Q: What does ωB97M-V/SMD//B3LYP-D4 give for Si–Si hydrolysis of Si(SiH₃)₃-SiH₃ (silicon cluster model, aqueous, H₃PO₄-assisted) (3 further explicit waters, etchant at 1 mol/L, associative path) (remark: this method missed its lab check)?
A: The electronic energy of the reactant complex relative to the separated reactants is -29.9 kJ/mol, the electronic energy of the first transition state relative to the separated reactants (Si-O forms and 2 H transfers) is 105.3 kJ/mol, the electronic energy of the first intermediate relative to the separated reactants (adduct) is 101.4 kJ/mol, the electronic energy of the second transition state relative to the separated reactants (Si-Si breaks) is 124.2 kJ/mol, the electronic energy of the second intermediate relative to the separated reactants (with the bond broken and a new group on the center) is 112.3 kJ/mol and the electronic energy of the third transition state relative to the separated reactants (2 H transfers) is 117.6 kJ/mol.